Simulation summary

IrSi (#62), Na_Ir, Δμi ≤ 0 and vacancy E_f ≥ 0 as the only bounds on the rich limits, no limits from other compounds by optB86b-vdW on r2SCAN geometries (remark: not checked against measurements) → defect formation energy of dissolved Na, Ir-rich chemical potentials, bulk Na reference 2.14 eV, defect formation energy of dissolved Na, Si-rich chemical potentials, bulk Na reference 0.84 eV
WN (#221), Os_W by r²SCAN (remark: not checked against measurements) → Os impurity formation energy, referenced to bulk Os and bulk W 1.70 eV
TiAl3 (I4/mmm), Bi on Al's site, the lowest of the inequivalent sites by PBEsol on r2SCAN geometries (remark: not checked against measurements) → Bi impurity formation energy, referenced to bulk Bi and bulk Al 1.11 eV
Mo3Al (#223), Be_Mo, Δμi ≤ 0 and vacancy E_f ≥ 0 as the only bounds on the rich limits, no limits from other compounds by RPBE on r2SCAN geometries (remark: not checked against measurements) → defect formation energy of dissolved Be, Mo-rich chemical potentials, bulk Be reference 1.59 eV, defect formation energy of dissolved Be, Al-rich chemical potentials, bulk Be reference 1.28 eV
Hf (#194), Pd_Hf by r²SCAN (remark: not checked against measurements) → solution energy of Pd relative to bulk Pd -0.46 eV
Be atom dissolved interstitially in amorphous Ru50Zr50, largest interstitial voids as initial sites, relaxed, arithmetic mean over sites by RPBE on r2SCAN geometries (remark: not checked against measurements; a learned potential made the glass) → E_sol (ref. bulk Be) -0.58 eV
an extra Ta atom in amorphous Ta2N, relaxed from the largest voids, mean over sites by RPBE on r2SCAN geometries (remark: not checked against measurements; a learned potential made the glass; the glass settled further at some sites) → E_sol (ref. bulk Ta) 0.25 eV
TiB2 (#191), C_i, lowest-energy site, diamond reference for C by RPBE on rescaled r2SCAN geometries (remark: not checked against measurements) → dissolution energy neglecting zero-point vibrations 5.90 eV
Ni3Si (Pm-3m), Cd on Si's site, rich limits set by the pure elements or spontaneous vacancies, ignoring other compounds by PBEsol on r2SCAN geometries (remark: not checked against measurements) → defect formation energy of dissolved Cd, Ni-rich chemical potentials, bulk Cd reference 0.82 eV, defect formation energy of dissolved Cd, Si-rich chemical potentials, bulk Cd reference 2.94 eV
a-WO3, one N2 molecule, lowest-energy site in one cell, centered 2.48 Å from the nearest atom of the pristine glass, shortest contact N–W 2.66 Å by rev-vdW-DF2 on r2SCAN+rVV10 geometries (remark: not checked against measurements; a learned potential made the glass; bonds of the glass change; its cells are open ones, with large voids; counted from a lower form of the glass) → energy of solution from the gas phase (negative if energetically favourable) -0.22 eV
titanium nitride (Ti<sub>2</sub>N) (P4<sub>2</sub>/mnm), K at the Ti position by r²SCAN (remark: not checked against measurements) → K impurity formation energy, referenced to bulk K and bulk Ti 6.81 eV
Ta2N (#162), V_N–C complex, lowest-energy N site, C with 6 Ta neighbours, incl. vacancy formation energy, μ(C) from diamond, μ(N) from elemental N by r²SCAN (remark: not checked against measurements) → dissolution energy neglecting zero-point vibrations 0.75 eV
NbAl3 (#139), La_Al, most stable of the symmetry-inequivalent sites by r²SCAN (remark: not checked against measurements) → La impurity formation energy, referenced to bulk La and bulk Al 3.45 eV
MoC (#187), Sn_Mo, Δμi ≤ 0 and vacancy E_f ≥ 0 as the only bounds on the rich limits, no limits from other compounds by PBEsol on r2SCAN geometries (remark: not checked against measurements) → defect formation energy of dissolved Sn, Mo-rich chemical potentials, bulk Sn reference 5.32 eV, defect formation energy of dissolved Sn, C-rich chemical potentials, bulk Sn reference 4.87 eV
PtAl2 (#225), Y_Pt, Δμi ≤ 0 and vacancy E_f ≥ 0 as the only bounds on the rich limits, no limits from other compounds by r²SCAN (remark: not checked against measurements) → defect formation energy of dissolved Y, Pt-rich chemical potentials, bulk Y reference 3.46 eV, defect formation energy of dissolved Y, Al-rich chemical potentials, bulk Y reference 0.56 eV
NiSi2 (#225), In_Si by optB86b-vdW on r2SCAN geometries (remark: not checked against measurements) → In impurity formation energy, referenced to bulk In and bulk Si 0.85 eV